{"compound": "KCuS", "space_group": "Pnma", "system": "Ni substituting for Cu, 1 in 8", "method": "LDA", "remark": "doubtful: it includes the strain energy of another functional's geometry", "substitution energy [eV]": 0.92}